Computed values

| compound | space group | theory | remark | result |
|---|---|---|---|---|
| SrAgSF | P4/nmm | r2SCAN+SOC | - | a-axis electrical conductivity per relaxation time σ/τ of the undoped material at 900 K 0.00029 ×10¹⁸ per Ω m s; intrinsic c-axis conductivity per unit relaxation time (σc/τ) at T = 900 K 0.00014 ×10¹⁸ per Ω m s |
| CuRhS₂ | R3̄m | r2SCAN+SOC | The undoped crystal's own electrons and holes change the coefficient by 10 μV/K or more up to 10¹⁸ per cm³ at 600 K and up to 10¹⁹ at 900 K, and the second set's often at heavier doping and lower temperature too. Those values, of which some even have their sign reversed, hang on the gap, and on giving electrons and holes the same relaxation time. r2SCAN usually makes a gap too narrow. HSE06 gives these bands a gap of 1.65 eV | a-axis electrical conductivity per relaxation time σ/τ of the undoped material at 600 K 0.0049 ×10¹⁸ per Ω m s; a-axis electrical conductivity per relaxation time σ/τ of the undoped material at 900 K 0.14 ×10¹⁸ per Ω m s; intrinsic c-axis conductivity per unit relaxation time (σc/τ) at T = 600 K 0.0068 ×10¹⁸ per Ω m s; intrinsic c-axis conductivity per unit relaxation time (σc/τ) at T = 900 K 0.20 ×10¹⁸ per Ω m s |
| HoH₃ (holmium(III) hydride) | P3̄c1 | HSE | - | a-axis electrical conductivity per relaxation time σ/τ of the undoped material at 300 K 0.025 ×10¹⁸ per Ω m s; a-axis electrical conductivity per relaxation time σ/τ of the undoped material at 600 K 0.39 ×10¹⁸ per Ω m s; a-axis electrical conductivity per relaxation time σ/τ of the undoped material at 900 K 1.2 ×10¹⁸ per Ω m s; intrinsic c-axis conductivity per unit relaxation time (σc/τ) at T = 300 K 0.026 ×10¹⁸ per Ω m s; intrinsic c-axis conductivity per unit relaxation time (σc/τ) at T = 600 K 0.40 ×10¹⁸ per Ω m s; intrinsic c-axis conductivity per unit relaxation time (σc/τ) at T = 900 K 1.2 ×10¹⁸ per Ω m s |
| Sr3In5 | Cmcm | HSE06+SOC | - | intrinsic c-axis conductivity per unit relaxation time (σc/τ) at T = 300 K 94 ×10¹⁸ per Ω m s; intrinsic c-axis conductivity per unit relaxation time (σc/τ) at T = 600 K 92 ×10¹⁸ per Ω m s; intrinsic c-axis conductivity per unit relaxation time (σc/τ) at T = 900 K 91 ×10¹⁸ per Ω m s |
| O3-nickel(IV) oxide | - | r2SCAN+U+SOC | The undoped crystal's own electrons and holes change the coefficient by 10 μV/K or more up to 10¹⁸ per cm³ at 900 K, and the second set's often at heavier doping and lower temperature too. Those values hang on the gap, and on giving electrons and holes the same relaxation time. HSE06 gives these bands a gap of 2.56 eV | undoped electrical conductivity over relaxation time at 900 K 0.0023 ×10¹⁸ per Ω m s |
| CaGe₃S₄ | Cmcm | r2SCAN+SOC | The undoped crystal's own electrons and holes change the coefficient by 10 μV/K or more up to 10¹⁸ per cm³ at 900 K, and the second set's often at heavier doping and lower temperature too. Those values hang on the gap, and on giving electrons and holes the same relaxation time. r2SCAN usually makes a gap too narrow. HSE06 gives these bands a gap of 1.10 eV | undoped electrical conductivity over relaxation time at 600 K 0.0021 ×10¹⁸ per Ω m s; undoped electrical conductivity over relaxation time at 900 K 0.050 ×10¹⁸ per Ω m s |
| BeSnAsP | Cc | r2SCAN+SOC | The undoped crystal's own electrons and holes change the coefficient by 10 μV/K or more up to 10¹⁸ per cm³ at 900 K, and the second set's often at heavier doping and lower temperature too. Those values hang on the gap, and on giving electrons and holes the same relaxation time. r2SCAN usually makes a gap too narrow. HSE06 gives these bands a gap of 1.34 eV | intrinsic σ/τ along the most conductive axis at 600 K 0.00071 ×10¹⁸ per Ω m s; intrinsic σ/τ along the most conductive axis at 900 K 0.030 ×10¹⁸ per Ω m s; undoped electrical conductivity over relaxation time along the second principal axis at 600 K 0.00047 ×10¹⁸ per Ω m s; undoped electrical conductivity over relaxation time along the second principal axis at 900 K 0.022 ×10¹⁸ per Ω m s; σ3/τ (undoped, 600 K) 0.00020 ×10¹⁸ per Ω m s; σ3/τ (undoped, 900 K) 0.0098 ×10¹⁸ per Ω m s |
| InBi (indium monobismuthide) | P4/nmm | HSE06+SOC | - | a-axis electrical conductivity per relaxation time σ/τ of the undoped material at 300 K 77 ×10¹⁸ per Ω m s; a-axis electrical conductivity per relaxation time σ/τ of the undoped material at 600 K 83 ×10¹⁸ per Ω m s; a-axis electrical conductivity per relaxation time σ/τ of the undoped material at 900 K 93 ×10¹⁸ per Ω m s; intrinsic c-axis conductivity per unit relaxation time (σc/τ) at T = 300 K 39 ×10¹⁸ per Ω m s; intrinsic c-axis conductivity per unit relaxation time (σc/τ) at T = 600 K 41 ×10¹⁸ per Ω m s; intrinsic c-axis conductivity per unit relaxation time (σc/τ) at T = 900 K 46 ×10¹⁸ per Ω m s |
| ordered CdTe₀.₅Se₀.₅ | R3m | HSE06+SOC | - | undoped electrical conductivity over relaxation time at 600 K 0.0014 ×10¹⁸ per Ω m s; undoped electrical conductivity over relaxation time at 900 K 0.032 ×10¹⁸ per Ω m s |
| Ag₂SiS₃ | Cmc2₁ | r2SCAN+SOC | - | undoped electrical conductivity over relaxation time at 900 K 0.00017 ×10¹⁸ per Ω m s |
| LaAgZnAs2 | P3m1 | HSE06+SOC | - | a-axis electrical conductivity per relaxation time σ/τ of the undoped material at 600 K 0.0061 ×10¹⁸ per Ω m s; a-axis electrical conductivity per relaxation time σ/τ of the undoped material at 900 K 0.12 ×10¹⁸ per Ω m s; intrinsic c-axis conductivity per unit relaxation time (σc/τ) at T = 600 K 0.0043 ×10¹⁸ per Ω m s; intrinsic c-axis conductivity per unit relaxation time (σc/τ) at T = 900 K 0.087 ×10¹⁸ per Ω m s |
| InAsTe₃ | P2₁/m | r2SCAN+SOC | The undoped crystal's own electrons and holes change the coefficient by 10 μV/K or more up to 10²⁰ per cm³ at 300 K, up to 10²¹ at 600 K and up to 10²¹ at 900 K, and the second set's often at heavier doping and lower temperature too. Those values, of which some even have their sign reversed, hang on the overlap, and on giving electrons and holes the same relaxation time. r2SCAN can close a real gap. HSE06 gives these bands a gap of 0.09 eV | σ3/τ (undoped, 300 K) 2.0 ×10¹⁸ per Ω m s; σ3/τ (undoped, 600 K) 3.8 ×10¹⁸ per Ω m s; σ3/τ (undoped, 900 K) 7.0 ×10¹⁸ per Ω m s |
| Sr₂Bi | I4/mmm | HSE06+SOC | - | undoped electrical conductivity over relaxation time at 300 K 7.4 ×10¹⁸ per Ω m s; undoped electrical conductivity over relaxation time at 600 K 12 ×10¹⁸ per Ω m s; undoped electrical conductivity over relaxation time at 900 K 15 ×10¹⁸ per Ω m s |
| beta-tellurium(I) iodide | - | r2SCAN+SOC | The undoped crystal's own electrons and holes change the coefficient by 10 μV/K or more up to 10¹⁸ per cm³ at 600 K and up to 10¹⁹ at 900 K, and the second set's often at heavier doping and lower temperature too. Those values, of which some even have their sign reversed, hang on the gap, and on giving electrons and holes the same relaxation time. r2SCAN usually makes a gap too narrow. HSE06 gives these bands a gap of 1.11 eV | undoped electrical conductivity over relaxation time at 600 K 0.0077 ×10¹⁸ per Ω m s; undoped electrical conductivity over relaxation time at 900 K 0.15 ×10¹⁸ per Ω m s |
| CaMg₅Bi₄ | P3̄m1 | r2SCAN+SOC | The undoped crystal's own electrons and holes change the coefficient by 10 μV/K or more up to 10¹⁹ per cm³ at 300 K, up to 10²⁰ at 600 K and up to 10²⁰ at 900 K, and the second set's often at heavier doping and lower temperature too. Those values, of which some even have their sign reversed, hang on the gap, and on giving electrons and holes the same relaxation time. r2SCAN usually makes a gap too narrow. HSE06 gives these bands no gap | undoped electrical conductivity over relaxation time at 300 K 1.1 ×10¹⁸ per Ω m s; undoped electrical conductivity over relaxation time at 600 K 3.7 ×10¹⁸ per Ω m s; undoped electrical conductivity over relaxation time at 900 K 7.0 ×10¹⁸ per Ω m s |
| BiPdSbO₆ | P3̄1c | r2SCAN+SOC | The undoped crystal's own electrons and holes change the coefficient by 10 μV/K or more up to 10¹⁸ per cm³ at 900 K, and the second set's often at heavier doping and lower temperature too. Those values hang on the gap, and on giving electrons and holes the same relaxation time. r2SCAN usually makes a gap too narrow. HSE06 gives these bands a gap of 2.10 eV | undoped electrical conductivity over relaxation time at 900 K 0.0042 ×10¹⁸ per Ω m s |